Simulation summary

ZnCdSe2 (P3m1), start: r²SCAN by derived from G0W0@r2SCAN → computed mismatch between the G0W0 gap and 1.7 eV 0.19 eV
AlInCdTe4 (I-4) by derived from G0W0@r2SCAN → computed mismatch between the G0W0 gap and 1.7 eV 0.75 eV
AlAgSe2 (P-4m2), start: r²SCAN by derived from G0W0@r2SCAN → computed mismatch between the G0W0 gap and 1.7 eV 0.48 eV
Ag3HS2 (R-3m) by derived from G0W0@r2SCAN → computed mismatch between the G0W0 gap and 1.7 eV 0.97 eV
CdBaSbH (P3m1), start: r²SCAN by derived from G0W0@r2SCAN → computed mismatch between the G0W0 gap and 1.7 eV 0.06 eV
SnAsBr (P-3m1), start: r²SCAN by derived from G0W0@r2SCAN → computed mismatch between the G0W0 gap and 1.7 eV 0.08 eV
SrNa4As2 (R-3m), start: r²SCAN by derived from G0W0@r2SCAN → computed mismatch between the G0W0 gap and 1.7 eV 0.13 eV
NaAg2HS2 (P3m1), start: r²SCAN by derived from G0W0@r2SCAN → computed mismatch between the G0W0 gap and 1.7 eV 0.23 eV